Q: What does r2SCAN give for Si segregated at the Σ5 (310)[001] symmetric tilt grain boundary in fcc Al (solute coverage of one atom per 1.01 nm²) (remark: this method missed its lab check)?
A: The E_seg at the most favorable segregation site, relative to a substitutional site in bulk Al (negative if bound) is -0.29 eV.